Simulation summary

PET-OMat-S (machine-learned potential) predicts that MnFePd3Ni3 [P-4m2] (-0.5% biaxial strain in the (001) plane) has a cell volume per atom of 13.1 Å³ per atom.

DFT (PBE) gives Sn2ZrTiO6 [R3m] a ΔEf of -2.37 eV atom⁻¹.

r²SCAN+D4 gives MgI2 [R-3m] an isotropic shear modulus μ (Hill approximation) of 9.49 GPa, an E_VRH of 23.75 GPa, a c11 of 49.46 GPa, a c12 of 13.68 GPa and a c13 of 4.77 GPa.

DFT (PBEsol) predicts that a 2D sheet of Hf2Te3S3 (+2% biaxial strain in its plane) has an E_vac − EF of 4.65 eV.